- Al on the Si site at the (114)[1-10] symmetric tilt grain boundary in C11b WSi2, one segregated atom for every 0.82 nm² of boundary: PBEsol (remark: not checked against measurements) lowest segregation energy, referenced to a substitutional site in bulk WSi2 (negative values favour segregation) 0.00 eV
- carbon on Si sites in the tetragonal WSi2(110) / Ti-terminated TiN(111) coincidence interface, on the most loosely packed Si site, 0.71 nm²/solute, 4:9 matched surface cells, rotated 0.2°, TiN strained by 1.2%/0.4%: r2SCAN (remark: not checked against measurements; an idealized interface, with no sites tried inside the TiN; the solute relaxes over 1 Å off that site) E_seg relative to a substitutional site in bulk WSi2 (negative if bound) -1.36 eV